{"formula": "Pt2AgNiSi4 (platinum silver nickel silicide)", "sg": "Pm", "case": "(001) plane strained biaxially by -1.5%", "xc": "MACE-MPA-0 (machine-learned potential)", "average volume per atom [A^3/atom]": 14.6}
{"formula": "La-Ag-Pb compound LaAgPb", "sg": "P63mc", "xc": "r²SCAN", "average volume per atom [A^3/atom]": 27.6}